{"compound": "aqueous cleavage of the Si-Ge bond of Si(OH)-Ge at a corner of a ten-atom cage cut from silicon and capped with H, as on a (111) face, with Si elsewhere (a cluster model of SiGe) by HF", "system": "extra explicit waters: 3, etchant: 1 M, mechanism: associative", "method": "ωB97M-V/C-PCM//B3LYP-D4", "remark": "this method missed its lab check", "G(reactant complex) − G(separated reactants) at 25 °C [kJ mol⁻¹]": 22.2, "ΔG‡(TS1) relative to separated reactants (Si–F formation + 2 H transfers, 25 °C) [kJ mol⁻¹]": 70.6, "ΔG of the first intermediate (adduct) vs. separated reactants at 25 °C [kJ mol⁻¹]": 60.9, "ΔG of the second intermediate vs. separated reactants (bond broken, new group bound to the center, 25 °C) [kJ mol⁻¹]": 67.8, "G_rel of the product complex (25 °C, reference: infinitely separated reactants) [kJ mol⁻¹]": -46.1}
{"compound": "aqueous Si(OH)F2-OSiH3 + OH⁻ reaction (Si–O cleavage, SiO2 cluster model)", "system": "extra explicit waters: 2, etchant: 1 M, mechanism: associative", "method": "DLPNO-CCSD(T)/CBS//B3LYP-D4 plus ωB97M-V/SMD solvation", "remark": "this method missed its lab check", "G(reactant complex) − G(separated reactants) at 25 °C [kJ mol⁻¹]": -47.7, "ΔG‡(TS1) relative to separated reactants (Si–O formation + 2 H transfers, 25 °C) [kJ mol⁻¹]": 11.3, "Gibbs free energy of the intermediate (adduct) relative to the separated reactants at 25 °C [kJ mol⁻¹]": -65.2, "ΔG‡(TS2) with respect to the separated reactants for Si–O bond scission at 25 °C [kJ mol⁻¹]": -11.3, "G_rel of the product complex (25 °C, reference: infinitely separated reactants) [kJ mol⁻¹]": -53.8}
{"compound": "aqueous H2O2 with NH3 oxidizing the Ge-Ge bond of the germanium model cluster GeH(OH)2-GeH3", "system": "nonconcerted oxidation, 3 additional explicit H₂O, 1 M preformed etchant complex", "method": "r2SCAN-D4/SMD//B3LYP-D4", "remark": "this method missed its lab check", "G(reactant complex) − G(separated reactants) at 25 °C [kJ mol⁻¹]": 14.6, "Gibbs free energy of the intermediate (adduct) relative to the separated reactants at 25 °C [kJ mol⁻¹]": 30.5, "Gibbs free energy of TS2 (Ge–O formation, Ge–Ge and O–O cleavage, H transfer) relative to the separated reactants at 25 °C [kJ mol⁻¹]": 55.4, "G_rel of the product complex (25 °C, reference: infinitely separated reactants) [kJ mol⁻¹]": -348.3}
{"compound": "the aqueous cleavage of the Si-C bond of SiF3-CH2Si(OH)3 (a cluster model of SiC or SiCO) by HF2⁻", "system": "3 further explicit waters, etchant at 1 mol/L, associative path", "method": "ωB97M-V/SMD//B3LYP-D4", "remark": "this method missed its lab check", "G(reactant complex) − G(separated reactants) at 25 °C [kJ mol⁻¹]": 7.3, "ΔG at 25 °C from the separated reactants to the first transition state (Si–F bond formation with hydrogen transfer) [kJ mol⁻¹]": 13.2, "ΔG of the first intermediate (adduct) vs. separated reactants at 25 °C [kJ mol⁻¹]": -11.5, "G(TS2) − G(separated reactants) for the Si–F bond-forming and H-transfer step at 25 °C [kJ mol⁻¹]": 25.5, "G_rel of intermediate 2 (adduct, 25 °C, reference: reactants at infinite separation) [kJ mol⁻¹]": 8.1, "Gibbs energy of the third transition state relative to the separated reactants (Si-C breaks and 3 H transfers, 25 °C) [kJ/mol]": 92.9}
{"compound": "acid hydrolysis of the Si–Si bond in the silicon cluster model SiH2F-SiH3 by H3O⁺ in aqueous solution", "system": "extra explicit waters: 3, etchant: 1 M, mechanism: associative", "method": "PBE0-D3(BJ)/SMD//B3LYP-D4", "remark": "this method missed its lab check; probably too high, as the hydronium must stay beside the bond", "G(reactant complex) − G(separated reactants) at 25 °C [kJ mol⁻¹]": 33.8, "Gibbs free energy of the intermediate (adduct) relative to the separated reactants at 25 °C [kJ mol⁻¹]": 50.9, "Gibbs free energy change from the separate reactants to transition state 2 (Si–Si bond rupture with 2 H transfers) at 25 °C [kJ mol⁻¹]": 149.4, "G_rel of the product complex (25 °C, reference: infinitely separated reactants) [kJ mol⁻¹]": -47.5}
{"compound": "the aqueous cleavage of the Si-O bond of Si(CH3)(OH)2-OSiH3 (a cluster model of a low-k organosilicate) by HF2⁻", "system": "6 further explicit waters, etchant at 1 mol/L, associative path", "method": "ωB97M-V/SMD//B3LYP-D4", "remark": "this method missed its lab check", "G(reactant complex) − G(separated reactants) at 25 °C [kJ mol⁻¹]": 23.7, "free energy of the Si–F bond-forming transition state TS1 relative to the isolated reactants at 25 °C [kJ mol⁻¹]": 65.4, "Gibbs free energy of the intermediate (adduct) relative to the separated reactants at 25 °C [kJ mol⁻¹]": 51.9, "Gibbs energy of the Si–O cleavage/H-transfer transition state TS2 at 25 °C relative to the reactants at infinite separation [kJ mol⁻¹]": 59.8, "G_rel of the product complex (25 °C, reference: infinitely separated reactants) [kJ mol⁻¹]": 12.3}
{"compound": "the aqueous cleavage of the Si-C bond of Si(OH)3-CH3 (a cluster model of a low-k organosilicate) by OH⁻", "system": "1 further explicit water, etchant at 1 mol/L, associative path", "method": "r2SCAN-D4/SMD//B3LYP-D4", "remark": "this method missed its lab check; with so few waters the separated reactants lie too high, so the etchant seems too reactive", "G(reactant complex) − G(separated reactants) at 25 °C [kJ mol⁻¹]": -20.3, "ΔG at 25 °C from the separated reactants to the first transition state (Si–O bond formation with hydrogen transfer) [kJ mol⁻¹]": 29.6, "Gibbs free energy of the intermediate (adduct) relative to the separated reactants at 25 °C [kJ mol⁻¹]": 11.7, "Gibbs free energy of TS2 (Si–C bond cleavage with 2 H transfers) relative to the separated reactants at 25 °C [kJ mol⁻¹]": 92.3, "G_rel of the product complex (25 °C, reference: infinitely separated reactants) [kJ mol⁻¹]": -118.2}
{"compound": "aqueous cleavage of the Si-O bond of SiH(SiH3)2-OH (a cluster model of silicon) by water (helped by H3PO4)", "system": "extra explicit waters: 3, etchant: 1 M, mechanism: associative", "method": "PBE0-D3(BJ)/SMD//B3LYP-D4", "remark": "this method missed its lab check", "G(reactant complex) − G(separated reactants) at 25 °C [kJ mol⁻¹]": 5.1, "ΔG at 25 °C from the separated reactants to the first transition state (Si–O bond formation with hydrogen transfer) [kJ mol⁻¹]": 63.2, "Gibbs free energy of the intermediate (adduct) relative to the separated reactants at 25 °C [kJ mol⁻¹]": 60.7, "G_rel of the product complex (25 °C, reference: infinitely separated reactants) [kJ mol⁻¹]": 14.2}
{"compound": "Si(OH)3–CH3 + F⁻(aq) (Si–C cleavage, low-k OSG cluster model)", "system": "cluster-continuum, 1 added explicit waters, etchant at 1 M, addition–elimination via an adduct", "method": "DLPNO-CCSD(T)/CBS//B3LYP-D4 plus ωB97M-V/SMD solvation", "remark": "this method missed its lab check; with so few waters the separated reactants lie too high, so the etchant seems too reactive", "G(reactant complex) − G(separated reactants) at 25 °C [kJ mol⁻¹]": -10.6, "free energy of the Si–F bond-forming transition state TS1 relative to the isolated reactants at 25 °C [kJ mol⁻¹]": 14.6, "Gibbs free energy of the intermediate (adduct) relative to the separated reactants at 25 °C [kJ mol⁻¹]": 5.9, "Gibbs free energy of TS2 (Si–C bond cleavage with 2 H transfers) relative to the separated reactants at 25 °C [kJ mol⁻¹]": 122.8, "G_rel of the product complex (25 °C, reference: infinitely separated reactants) [kJ mol⁻¹]": -100.7}
{"compound": "oxidation of the Si-Si bond in the silicon cluster model SiH(SiH3)F-SiH3 by aqueous H2O2/HF", "system": "nonconcerted oxidation, 3 additional explicit H₂O, 1 M preformed etchant complex", "method": "DLPNO-CCSD(T)/CBS//B3LYP-D4 plus ωB97M-V/SMD solvation", "remark": "this method missed its lab check; a structure keeps a stray imaginary mode", "G(reactant complex) − G(separated reactants) at 25 °C [kJ mol⁻¹]": 25.5}
{"compound": "HF etching of the Si–O bond of Si(CH3)2–O in the cyclic cluster Si(CH3)2O(SiH2O) modelling a low-k organosilicate, in aqueous solution", "system": "extra explicit waters: 3, etchant: 1 M, mechanism: associative", "method": "ωB97M-V/SMD//B3LYP-D4", "remark": "this method missed its lab check", "G(reactant complex) − G(separated reactants) at 25 °C [kJ mol⁻¹]": 26.9, "G_rel of the product complex (25 °C, reference: infinitely separated reactants) [kJ mol⁻¹]": -91.8}
{"compound": "aqueous TaO(OH)2-OTaO(OH)2 + OH⁻ reaction (Ta–O cleavage, Ta2O5 cluster model)", "system": "1 further explicit water, etchant at 1 mol/L, hydrolysis", "method": "r2SCAN-D4/SMD//B3LYP-D4", "remark": "this method missed its lab check; includes the metal's uptake of water; the metal may hold too few waters; with so few waters the separated reactants lie too high, so the etchant seems too reactive; forms with a further bridge, which can be much lower, were left out", "G(reactant complex) − G(separated reactants) at 25 °C [kJ mol⁻¹]": -117.9, "Gibbs free energy of activation for Ta–O bond cleavage at 25 °C relative to the separated reactants [kJ mol⁻¹]": -74.8, "G_rel of the product complex (25 °C, reference: infinitely separated reactants) [kJ mol⁻¹]": -76.8}
{"compound": "aqueous Ge–Ge bond scission in the Ge model cluster GeH2(GeH3)–GeH3 by HF", "system": "no further explicit waters, etchant at 1 mol/L, direct path with no adduct", "method": "ωB97M-V/SMD//B3LYP-D4", "remark": "this method missed its lab check", "G(reactant complex) − G(separated reactants) at 25 °C [kJ mol⁻¹]": 21.6, "TS Gibbs energy relative to the separated reactants at 25 °C (Ge-F formation, Ge-Ge rupture, H transfer) [kJ mol⁻¹]": 193.7, "G_rel of the product complex (25 °C, reference: infinitely separated reactants) [kJ mol⁻¹]": -0.4}
{"compound": "the aqueous cleavage of the Si-O bond of Si(OH)3-OH by HF2⁻", "system": "4 further explicit waters, etchant at 1 mol/L, associative path", "method": "LC-ωPBE-D3(BJ)/SMD//B3LYP-D4", "remark": "this method missed its lab check", "G(reactant complex) − G(separated reactants) at 25 °C [kJ mol⁻¹]": 10.0, "ΔG at 25 °C from the separated reactants to the first transition state (Si–F bond formation with hydrogen transfer) [kJ mol⁻¹]": 55.1, "ΔG of the first intermediate (adduct) vs. separated reactants at 25 °C [kJ mol⁻¹]": 35.0, "G_rel of intermediate 2 (adduct, 25 °C, reference: reactants at infinite separation) [kJ mol⁻¹]": 25.2, "G(TS3, Si-O breaking) − ΣG(isolated reactants) at 25 °C [kJ mol⁻¹]": 31.3, "G_rel of the product complex (25 °C, reference: infinitely separated reactants) [kJ mol⁻¹]": 0.8}
{"compound": "aqueous OH⁻ etching of the Si-O bond of SiH3-OH", "system": "extra explicit waters: 3, etchant: 1 M, mechanism: associative", "method": "LC-ωPBE-D3(BJ)/SMD//B3LYP-D4", "remark": "this method missed its lab check", "G(reactant complex) − G(separated reactants) at 25 °C [kJ mol⁻¹]": -5.5, "free energy of the Si–O bond-forming transition state TS1 relative to the isolated reactants at 25 °C [kJ mol⁻¹]": 45.1, "Gibbs free energy of the intermediate (adduct) relative to the separated reactants at 25 °C [kJ mol⁻¹]": 15.6, "ΔG‡(TS2) with respect to the separated reactants for Si–O bond scission at 25 °C [kJ mol⁻¹]": 44.6, "G_rel of the product complex (25 °C, reference: infinitely separated reactants) [kJ mol⁻¹]": -10.6}
{"compound": "the aqueous cleavage of the Ti-N bond of Ti(OOH)(OH)2-NHTi(OH)3 (a cluster model of titanium nitride in peroxide) by HCl", "system": "3 further explicit waters, etchant at 1 mol/L, its parts already together, a path on which the metal first binds the new group", "method": "ωB97M-V/C-PCM//B3LYP-D4", "remark": "this method missed its lab check; includes the metal's uptake of water; the metal may hold too few waters; forms with a further bridge, which can be much lower, were left out", "G(reactant complex) − G(separated reactants) at 25 °C [kJ mol⁻¹]": -74.8, "free energy of the Ti–Cl bond-forming transition state TS1 relative to the isolated reactants at 25 °C [kJ mol⁻¹]": -38.5, "G_rel of the product complex (25 °C, reference: infinitely separated reactants) [kJ mol⁻¹]": -130.0}
{"compound": "aqueous cleavage of the Si-N bond of Si(OSi(OH)3)(OH)2-NHSiH3 (a cluster model of nitride with silica on it) by two HF", "system": "explicit solvation by 3 extra waters, 1 molar etchant in preassociated form, associative channel", "method": "ωB97M-V/SMD//B3LYP-D4", "remark": "this method missed its lab check", "G(reactant complex) − G(separated reactants) at 25 °C [kJ mol⁻¹]": 26.4, "ΔG at 25 °C from the separated reactants to the first transition state (Si–F bond formation with hydrogen transfer) [kJ mol⁻¹]": 29.8, "Gibbs free energy of the intermediate (adduct) relative to the separated reactants at 25 °C [kJ mol⁻¹]": -15.4, "ΔG‡(TS2) with respect to the separated reactants for Si–N bond scission at 25 °C [kJ mol⁻¹]": -9.6, "G_rel of the product complex (25 °C, reference: infinitely separated reactants) [kJ mol⁻¹]": -50.8}
{"compound": "aqueous oxidation of the Si-Sb bond of SiF3-SbH2 (a cluster model of antimony-doped silicon) by H2O2", "system": "explicit solvation by 3 extra waters, 1 molar etchant, oxidation in more than one elementary step", "method": "ωB97M-V/C-PCM//B3LYP-D4", "remark": "this method missed its lab check", "G(reactant complex) − G(separated reactants) at 25 °C [kJ mol⁻¹]": 33.1, "ΔG at 25 °C from the separated reactants to the first transition state (Si–O bond formation with hydrogen transfer) [kJ mol⁻¹]": 32.7, "Gibbs free energy of the intermediate (adduct) relative to the separated reactants at 25 °C [kJ mol⁻¹]": 40.5, "G(TS2) − G(separated reactants) at 25 °C (TS2: Sb–O formation, Si–Sb and O–O cleavage, H transfer) [kJ mol⁻¹]": 61.1, "G_rel of the product complex (25 °C, reference: infinitely separated reactants) [kJ mol⁻¹]": -413.4}
{"compound": "reaction of H3O⁺(aq) with the In2O3 model cluster In(OH)2(H2O)-OIn(OH)2(H2O) that hydrolyzes the In–O bond", "system": "1 M etchant, +3 explicit H2O, hydrolytic cleavage", "method": "PBE0-D3(BJ)/SMD//B3LYP-D4", "remark": "this method missed its lab check; includes the metal's uptake of water; the metal may hold too few waters; forms with a further bridge, which can be much lower, were left out", "G(reactant complex) − G(separated reactants) at 25 °C [kJ mol⁻¹]": -81.4, "Gibbs free energy of activation for In–O bond cleavage at 25 °C relative to the separated reactants [kJ mol⁻¹]": -34.5}
{"compound": "H3PO4-mediated splitting of the Hf–O bond in the Hf(OSiH3)2(OH)-OSiH3 cluster model of hafnium silicate in aqueous media", "system": "1 M etchant, 3 more waters treated explicitly, bond from the metal to the incoming group forms first", "method": "ωB97M-V/SMD//B3LYP-D4", "remark": "this method missed its lab check; includes the metal's uptake of water; the metal may hold too few waters; forms with a further bridge, which can be much lower, were left out", "G(reactant complex) − G(separated reactants) at 25 °C [kJ mol⁻¹]": -62.5, "free energy of the Hf–O bond-forming transition state TS1 relative to the isolated reactants at 25 °C [kJ mol⁻¹]": -22.6, "G_rel of the 1st intermediate (intact bond, new metal-bound group other than H2O, T = 25 °C, referenced to separated reactants) [kJ mol⁻¹]": -88.1, "Gibbs energy ΔG at 25 °C of transition state 2 (2 hydrogen transfers) referenced to infinitely separated reactants [kJ mol⁻¹]": -61.0, "G_rel of intermediate 2 after coordination of a new non-water ligand to the metal and before bond cleavage (25 °C, reference: separated reactants) [kJ mol⁻¹]": -67.0, "G(TS3, Hf-O breaking) − ΣG(isolated reactants) at 25 °C [kJ mol⁻¹]": -31.1}
{"compound": "the aqueous cleavage of the Si-Si bond of SiH2(SiH3)-SiH3 (a cluster model of silicon) by HF2⁻", "system": "1 further explicit water, etchant at 1 mol/L, associative path", "method": "ωB97M-V/SMD//B3LYP-D4", "remark": "this method missed its lab check; with so few waters the separated reactants lie too high, so the etchant seems too reactive", "G(reactant complex) − G(separated reactants) at 25 °C [kJ mol⁻¹]": 34.0, "free energy of the Si–F bond-forming transition state TS1 relative to the isolated reactants at 25 °C [kJ mol⁻¹]": 66.0, "Gibbs free energy of the intermediate (adduct) relative to the separated reactants at 25 °C [kJ mol⁻¹]": 61.8, "Gibbs free energy change from the separate reactants to transition state 2 (Si–Si bond rupture with 2 H transfers) at 25 °C [kJ mol⁻¹]": 109.0, "G_rel of the product complex (25 °C, reference: infinitely separated reactants) [kJ mol⁻¹]": -70.3}
{"compound": "Si(OSiH3)2(OH)-OH + HF2⁻ + NH4⁺ reaction (aqueous, Si-O cleavage, SiO2 cluster model)", "system": "explicit solvation by 3 extra waters, 1 molar etchant in preassociated form, associative channel", "method": "ωB97M-V/C-PCM//B3LYP-D4", "remark": "this method missed its lab check", "G(reactant complex) − G(separated reactants) at 25 °C [kJ mol⁻¹]": 15.3, "free energy of the Si–F bond-forming transition state TS1 relative to the isolated reactants at 25 °C [kJ mol⁻¹]": 55.2, "ΔG of the first intermediate (adduct) vs. separated reactants at 25 °C [kJ mol⁻¹]": 39.0, "ΔG of TS2 vs. separated reactants (H transfer, 25 °C) [kJ mol⁻¹]": 64.3, "G_rel of intermediate 2 (adduct, 25 °C, reference: reactants at infinite separation) [kJ mol⁻¹]": 36.6, "Gibbs energy of the third reaction intermediate (adduct) minus the summed Gibbs energies of the individual reactants at 25 °C [kJ mol⁻¹]": 34.7}
{"compound": "attack of NH2O⁻ on Si(OH)2F-CH2SiH3 (a cluster representing SiC or SiCO) with Si–C cleavage in water", "system": "extra explicit waters: 3, etchant: 1 M, mechanism: associative", "method": "r2SCAN-D4/SMD//B3LYP-D4", "remark": "this method missed its lab check", "G(reactant complex) − G(separated reactants) at 25 °C [kJ mol⁻¹]": -37.5, "ΔG‡(TS1) relative to separated reactants (Si–O formation + 2 H transfers, 25 °C) [kJ mol⁻¹]": 22.3, "ΔG of the first intermediate (adduct) vs. separated reactants at 25 °C [kJ mol⁻¹]": -7.6, "Gibbs free energy of TS2 (Si–O bond formation) relative to the separated reactants at 25 °C [kJ mol⁻¹]": 50.6, "G_rel of intermediate 2 (adduct, 25 °C, reference: reactants at infinite separation) [kJ mol⁻¹]": 42.5, "TS3 Gibbs energy relative to the separated reactants at 25 °C (Si-C breaks, H transfers) [kJ mol⁻¹]": 95.9}
{"compound": "aqueous oxidation of the Si-Si bond of SiH-Si at a corner of a ten-atom cage cut from silicon and capped with H, as on a (111) face (a cluster model of silicon) by H2O2 with F⁻", "system": "nonconcerted oxidation, 3 additional explicit H₂O, 1 M preformed etchant complex", "method": "PBE0-D3(BJ)/SMD//B3LYP-D4", "remark": "this method missed its lab check", "G(reactant complex) − G(separated reactants) at 25 °C [kJ mol⁻¹]": 27.7, "ΔG‡(TS1) relative to separated reactants (Si–O formation + 2 H transfers, 25 °C) [kJ mol⁻¹]": 82.5, "Gibbs free energy of the intermediate (bond intact) relative to the separated reactants at 25 °C [kJ mol⁻¹]": 70.9, "Gibbs free energy change from the free reactants to the second transition state (Si–O bond forms as the Si–Si and O–O bonds break, with 4 hydrogen transfers) at 25 °C [kJ mol⁻¹]": 94.5, "G_rel of the product complex (25 °C, reference: infinitely separated reactants) [kJ mol⁻¹]": -407.3}
{"compound": "aqueous oxidation of the Ge-Ge bond of GeH3-GeH3 (a cluster model of germanium) by H2O2 with HCl", "system": "one-step oxidation by 1 molar preassociated etchant with 3 added explicit waters", "method": "PBE0-D3(BJ)/SMD//B3LYP-D4", "remark": "this method missed its lab check", "G(reactant complex) − G(separated reactants) at 25 °C [kJ mol⁻¹]": 26.1, "Gibbs energy barrier ΔG‡ from separated reactants, Ge-Ge and O-O rupture with 2 Ge-O bonds formed and H transfer, 25 °C [kJ mol⁻¹]": 135.1, "G_rel of the product complex (25 °C, reference: infinitely separated reactants) [kJ mol⁻¹]": -326.9}
{"compound": "oxidation of Si(OSiH3)2(OH)-CH3 (a cluster model of low-k organosilicate glass, OSG) at the Si-C bond by H2O2 in the presence of F⁻ in water", "system": "nonconcerted oxidation, 3 additional explicit H₂O, 1 M preformed etchant complex", "method": "PBE0-D3(BJ)/SMD//B3LYP-D4", "remark": "this method missed its lab check", "G(reactant complex) − G(separated reactants) at 25 °C [kJ mol⁻¹]": 13.1, "Gibbs free energy of the intermediate (adduct) relative to the separated reactants at 25 °C [kJ mol⁻¹]": 74.6, "ΔG(TS2) relative to separated reactants at 25 °C, C–O forms, Si–C breaks, O–O breaks and H transfers [kJ mol⁻¹]": 145.4, "G_rel of the product complex (25 °C, reference: infinitely separated reactants) [kJ mol⁻¹]": -324.2}
{"compound": "Si–H bond cleavage in the silicon cluster model Si(SiH3)3-H by OH⁻ in aqueous solution", "system": "extra explicit waters: 6, etchant: 1 M, mechanism: associative", "method": "r2SCAN-D4/SMD//B3LYP-D4", "remark": "this method missed its lab check", "G(reactant complex) − G(separated reactants) at 25 °C [kJ mol⁻¹]": 27.8, "free energy of the Si–O bond-forming transition state TS1 relative to the isolated reactants at 25 °C [kJ mol⁻¹]": 56.6, "Gibbs free energy of the intermediate (adduct) relative to the separated reactants at 25 °C [kJ mol⁻¹]": 44.0, "ΔG‡ of TS2 (Si–H scission with H transfer, 25 °C) measured from the separated reactants [kJ mol⁻¹]": 72.9, "G_rel of the product complex (25 °C, reference: infinitely separated reactants) [kJ mol⁻¹]": -55.1}
{"compound": "aqueous Si(CH3)2(NH2)-NHSiH3 + H2F3⁻ reaction (Si–N cleavage, SiCN cluster model)", "system": "extra explicit waters: 3, etchant: 1 M, mechanism: associative", "method": "ωB97M-V/SMD//B3LYP-D4", "remark": "this method missed its lab check", "G(reactant complex) − G(separated reactants) at 25 °C [kJ mol⁻¹]": -9.7, "ΔG at 25 °C from the separated reactants to the first transition state (Si–F bond formation with hydrogen transfer) [kJ mol⁻¹]": 9.4, "ΔG of the first intermediate (adduct) vs. separated reactants at 25 °C [kJ mol⁻¹]": -25.3, "ΔG of TS2 vs. separated reactants (H transfer, 25 °C) [kJ mol⁻¹]": 14.9, "G_rel of intermediate 2 (adduct, 25 °C, reference: reactants at infinite separation) [kJ mol⁻¹]": -14.1, "free energy of the Si–F bond-forming transition state TS3 relative to the isolated reactants at 25 °C [kJ mol⁻¹]": 17.8}
{"compound": "oxidation of the Si-Si bond in the Si(OH)3-Si(OH)3 cluster (a model for silicon) by the HO2⁻ anion in aqueous medium", "system": "explicit solvation by 3 extra waters, 1 molar etchant, oxidation in more than one elementary step", "method": "r2SCAN-D4/SMD//B3LYP-D4", "remark": "this method missed its lab check", "G(reactant complex) − G(separated reactants) at 25 °C [kJ mol⁻¹]": -24.6, "ΔG at 25 °C from the separated reactants to the first transition state (Si–O bond formation with hydrogen transfer) [kJ mol⁻¹]": -1.3, "Gibbs free energy of the intermediate (bond intact) relative to the separated reactants at 25 °C [kJ mol⁻¹]": -14.7, "Gibbs free energy change from the free reactants to the second transition state (Si–O bond forms as the Si–Si and O–O bonds break, with 2 hydrogen transfers) at 25 °C [kJ mol⁻¹]": -22.2, "G_rel of the product complex (25 °C, reference: infinitely separated reactants) [kJ mol⁻¹]": -620.3}
{"compound": "the aqueous oxidation of the Si-Si bond of SiF3-SiH2CH3 (a cluster model of carbon-doped silicon) by H2O2", "system": "3 further explicit waters, etchant at 1 mol/L, multistep oxidation", "method": "LC-ωPBE-D3(BJ)/SMD//B3LYP-D4", "remark": "this method missed its lab check", "G(reactant complex) − G(separated reactants) at 25 °C [kJ mol⁻¹]": 32.2, "Gibbs free energy of the intermediate (adduct) relative to the separated reactants at 25 °C [kJ mol⁻¹]": 38.8, "Gibbs free energy of TS2 (Si–O formation, Si–Si and O–O cleavage, H transfer) relative to the separated reactants at 25 °C [kJ mol⁻¹]": 86.9, "G_rel of the product complex (25 °C, reference: infinitely separated reactants) [kJ mol⁻¹]": -525.9}
{"compound": "Si(NH2)(OH)2-NH2 + NH4⁺/HF2⁻ reaction in water (Si–N cleavage, silicon nitride cluster model)", "system": "explicit solvation by 3 extra waters, 1 molar etchant in preassociated form, associative channel", "method": "LC-ωPBE-D3(BJ)/SMD//B3LYP-D4", "remark": "this method missed its lab check", "G(reactant complex) − G(separated reactants) at 25 °C [kJ mol⁻¹]": 0.1, "free energy of the Si–F bond-forming transition state TS1 relative to the isolated reactants at 25 °C [kJ mol⁻¹]": 23.9, "Gibbs free energy of the intermediate (adduct) relative to the separated reactants at 25 °C [kJ mol⁻¹]": -35.7, "ΔG‡(TS2) with respect to the separated reactants for Si–N bond scission at 25 °C [kJ mol⁻¹]": -13.0, "G_rel of the product complex (25 °C, reference: infinitely separated reactants) [kJ mol⁻¹]": -40.0}
{"compound": "aqueous cleavage of the Si-O bond of Si(OH)2-O in the ring Si(OH)2O(SiH2O)4 (a cluster model of SiO2) by OH⁻ with N(CH3)4⁺", "system": "explicit solvation by 3 extra waters, 1 molar etchant in preassociated form, associative channel", "method": "ωB97M-V/SMD//B3LYP-D4", "remark": "this method missed its lab check", "G(reactant complex) − G(separated reactants) at 25 °C [kJ mol⁻¹]": -36.4, "ΔG at 25 °C from the separated reactants to the first transition state (Si–O bond formation with hydrogen transfer) [kJ mol⁻¹]": 28.3, "Gibbs free energy of the intermediate (adduct) relative to the separated reactants at 25 °C [kJ mol⁻¹]": -17.2, "ΔG‡(TS2) with respect to the separated reactants for Si–O bond scission at 25 °C [kJ mol⁻¹]": 7.3, "G_rel of the product complex (25 °C, reference: infinitely separated reactants) [kJ mol⁻¹]": -32.6}